Task: estimate the DFT (LDA) result for Li and In co-doped wurtzite ZnO (8.33% and 8.33% of cation sites, respectively) (σ = 0, monodomain, single SQS configuration, Zn40Li4In4O48) (remark: the same calculation in r2SCAN+rVV10 missed its lab check; the gap is narrow, which makes responses unsure).
Answer: d33 15.9 pm/V, d31 -7.6 pm/V, d15 -15.4 pm/V and d33,f with in-plane substrate clamping, along c 7.20 pm/V

Q: What does DFT (LDA) give for Zn and Si co-doped wurtzite AlN (12.5% and 12.5% of cation sites, respectively) (σ = 0, monodomain, single SQS configuration, Al36Zn6Si6N48) (remark: the same calculation in r2SCAN+rVV10 missed its lab check)?
A: The d33 is 5.1 pm/V, the d31 is -2.3 pm/V, the d15 is -3.5 pm/V and the d33,f with in-plane substrate clamping, along c is 3.76 pm/V.

Task: estimate the DFT (r2SCAN) result for Ba- and Mo-codoped o-HfO2 (Pca2₁), Ba at 6.25% and Mo at 6.25% of the cation sublattice (fully relaxed (zero stress), one Hf28Ba2Mo2O64 SQS realization, single ferroelectric domain, Voigt axes 1 ∥ long lattice vector and 3 ∥ P counted from fluorite) (remark: not checked against measurements; uncertain, as one strain is very soft).
Answer: d33 -5.2 pm/V, d31 -21.5 pm/V, d32 0.4 pm/V, d15 -11.5 pm/V and d24 13.9 pm/V

Task: estimate the DFT (PBEsol) result for Zn and Mo co-doped wurtzite GaN (6.25% and 2.08% of cation sites, respectively) (σ = 0, monodomain, single SQS configuration, Ga44Zn3MoN48) (remark: the same calculation in r2SCAN+rVV10 missed its lab check).
Answer: d33 2.9 pm/V, d31 -1.6 pm/V, d15 -3.2 pm/V and d33,f with in-plane substrate clamping, along c 2.10 pm/V